Calculated properties

* SnGeSi2O8 (C2/m): PET-OMAD-S (machine-learned potential) (remark: without LO-TO splitting) top zone-centre optical mode 841 cm-1